Calculated properties

TASK predicts that near-interfacial V_O defect containing 2 added H atoms, a-Al₂O₃ on a-InGa₃Zn₂O₈ (within non-crystalline InGa₃Zn₂O₈, 2.6 Å from interface no. 1) (remark: one site in one model; a metastable level in HSE06; the passivant doesn't stay bonded at the defect; includes a wider rearrangement of the stack; an unsure charge correction; its depth differs with its charge; the same calculation in HSE06 missed its lab check) has a transition level above valence band of amorphous InGa3Zn2O8 (+3/+2) of 1.56 eV.
TASK gives O vacancy near the amorphous HfO₂/amorphous InGa₃Zn₂O₈ interface (z = 4.1 Å into a-InGa₃Zn₂O₈ (z = 0 at interface 1), bonding neighbors: 1 Ga, 2 In) (remark: one site in one model; the glass itself may hold the carrier; a nearby site is lower; a lower structure may be missing; the same calculation in HSE06 missed its lab check) a transition level above valence band of amorphous InGa3Zn2O8 (+2/0) of 2.24 eV.